{"formula": "CaSn2Te3", "sg": "No. 164", "case": "(10-10) face, film thickness 7.7 Å", "xc": "WC", "ionisation energy [eV]": 4.79}
{"formula": "InSbSeTe2", "sg": "No. 160", "case": "2D form, layer count 2", "xc": "PBE0@PBE", "remark": "doubtful", "ionisation energy [eV]": 5.12}
{"formula": "CaO4Pu", "sg": "No. 166", "case": "(11-20) face, film thickness 5.8 Å", "xc": "PBEsol+U", "ionisation energy [eV]": 4.97}
{"formula": "stannite Ag2CdGeSe4", "case": "(100) face, film thickness 11.7 Å", "xc": "LDA", "ionisation energy [eV]": 5.93}
{"formula": "ordered PbSnS1.5Se0.5", "sg": "No. 99", "case": "(110) face, film thickness 11.7 Å", "xc": "PBEsol", "ionisation energy [eV]": 4.20}
{"formula": "LiLuTe2", "sg": "No. 166", "case": "(11-20) face, film thickness 18.9 Å", "xc": "r2SCAN", "ionisation energy [eV]": 5.06}
{"formula": "AuBr4Fr5", "sg": "No. 139", "case": "(100) face, film thickness 10.3 Å", "xc": "PBEsol", "ionisation energy [eV]": 4.47}
{"formula": "CsAlCl4", "sg": "Pnma", "case": "(100) surface, 5.8 Å film", "xc": "HSE06", "ionisation energy [eV]": 8.46}
{"formula": "In3Al2Sb5", "sg": "I-4m2", "case": "(100) surface, 4.5 Å film", "xc": "LDA", "ionisation energy [eV]": 5.00}
{"formula": "Cs2In2As2S", "case": "(110) film, about 12 Å thick (on the ordered crystal's own axes), with K for the outermost Cs", "xc": "LDA", "ionisation energy [eV]": 3.69}
{"formula": "BiRhSe", "sg": "No. 198", "case": "(001) face, film thickness 12.6 Å", "xc": "optB86b-vdW", "ionisation energy [eV]": 4.72}
{"formula": "K2Li2SnTe4", "sg": "No. 42", "case": "(110) face, film thickness 13.0 Å", "xc": "r2SCAN", "ionisation energy [eV]": 5.64}
{"formula": "ordered GeSe0.5Te0.5", "sg": "No. 8", "case": "(010) face, film thickness 6.1 Å", "xc": "PBEsol", "ionisation energy [eV]": 4.79}
{"formula": "LiI", "sg": "Fm-3m", "case": "(110) surface, 8.4 Å film", "xc": "MS-PBEl", "ionisation energy [eV]": 6.14, "measured": "LiI (Fm-3m): ionisation energy 7.3 eV (photoemission threshold)"}
{"formula": "Ag2Se4W", "case": "2D form", "xc": "BEEF-vdW", "ionisation energy [eV]": 5.37}
{"formula": "YTaO4", "sg": "Pmn21", "case": "(100) surface, 3.5 Å film", "xc": "PBEsol", "ionisation energy [eV]": 5.96}
{"formula": "2H-Te2W", "case": "2D form, 1L", "xc": "LDA", "ionisation energy [eV]": 5.00}
{"formula": "CdHK2Sb", "sg": "No. 11", "case": "(100) face, film thickness 14.1 Å", "xc": "HSE06", "ionisation energy [eV]": 2.21}
{"formula": "ordered InP0.5Sb0.5", "sg": "No. 8", "case": "(010) face, film thickness 8.8 Å", "xc": "PBEsol", "ionisation energy [eV]": 4.88}
{"formula": "As2F12Mn", "case": "2D form", "xc": "PBEsol", "ionisation energy [eV]": 7.99}
{"formula": "Be2N2Sr", "sg": "No. 140", "case": "(100) face, film thickness 11.2 Å", "xc": "PBEsol", "ionisation energy [eV]": 4.86}
{"formula": "SrBe2PAs", "sg": "I4mm", "case": "(100) surface, 5.6 Å film", "xc": "HSE03", "remark": "doubtful: the cells may differ in a second way, such as a distortion that only some of them made, so their differences needn't come from the stated change", "ionisation energy [eV]": 3.99}
{"formula": "CsO4Br", "sg": "I41/amd", "case": "(001) surface, 14.8 Å film", "xc": "HSE12s", "ionisation energy [eV]": 8.97}
{"formula": "CBiO3", "case": "sheet", "xc": "r2SCAN+D4", "ionisation energy [eV]": 5.63}
{"formula": "Al2PAs", "sg": "Pca21", "case": "(100) surface, 10.2 Å film", "xc": "sX-LDA", "ionisation energy [eV]": 6.01}
{"formula": "Br2Cl4Rb2Zr", "sg": "No. 12", "case": "(010) face, film thickness 7.2 Å", "xc": "optPBE-vdW", "ionisation energy [eV]": 7.12}
{"formula": "BaSr3S4", "sg": "P4/mmm", "case": "(110) surface, 15.2 Å film", "xc": "BEEF-vdW", "ionisation energy [eV]": 4.61}
{"formula": "GeO", "case": "2D form", "xc": "r2SCAN", "ionisation energy [eV]": 6.05}
{"formula": "ordered Cs0.5Rb0.5InO", "sg": "No. 8", "case": "(010) face, film thickness 5.3 Å", "xc": "TASK", "remark": "doubtful: the cells may differ in a second way, such as a distortion that only some of them made, so their differences needn't come from the stated change", "ionisation energy [eV]": 2.66}
{"formula": "PtS2", "sg": "Pbca", "case": "sheet, 2 layers", "xc": "TPSS", "ionisation energy [eV]": 5.42}
{"formula": "AsBa4Br5", "sg": "No. 71", "case": "(100) face, film thickness 4.9 Å", "xc": "vdW-DF3-opt1", "ionisation energy [eV]": 3.94}
{"formula": "CaNi2O5", "sg": "No. 59", "case": "(100) face, film thickness 3.6 Å", "xc": "PBEsol", "ionisation energy [eV]": 5.08}